LiScSn₃O₈ (space group P6₃mc, hexagonal) was studied in HSE06, where its atomic volume equals 12 Å³ per atom.
Within r²SCAN+D4, HfPo (space group P4/nmm) is found to have a B_0 of 44 GPa.
Co4Si3O12 (space group I-42d) was studied in r²SCAN, where its magnetization M equals 0.0 μ_B/atom.
Li₅Ti₈O₁₆ (space group P4̄2m, tetragonal) (wavelength: 555, thickness: 200) was studied in r²SCAN, where its minimum principal-axis plasma energy ħω_p,min equals 0.76 eV, its ratio of the second-largest to the largest principal plasma energy equals 1, its width of the transparency window above the lowest plasmon equals 1.99 eV, its R(555 nm) equals 13 %, its LSPR quality factor −ε′/ε″ (λ = 555 nm) equals 0.00 and its L* equals 44.
Within r²SCAN+U, NdCr₁₉O₄₈ (space group P1, triclinic) is found to have a ρ_calc of 3.19 g/cc and a signed distance to the hull of all other phases (positive above) of 18 meV per atom.
Within r²SCAN, Ti₂TaO₂N₃ (space group Cmcm, orthorhombic) is found to have a ρ_calc of 6.16 g/cc, a signed distance to the hull of all other phases (positive above) of 3 meV per atom and an energy of cohesion of 6.86 eV per atom.
Ni₃PdPt₂O₉ (space group P3̄, trigonal) was studied in r²SCAN+U, where its E_form equals -0.9 eV per atom.
Within r²SCAN+rVV10, MgAl₂Si₂ (space group P3̄m1, trigonal) is found to have a ρ_calc of 2.35 g/cc, a signed distance to the hull of all other phases (positive above) of 39 meV per atom, an energy of cohesion of 3.81 eV per atom and a DOS at the Fermi level of 0.13 per eV per atom.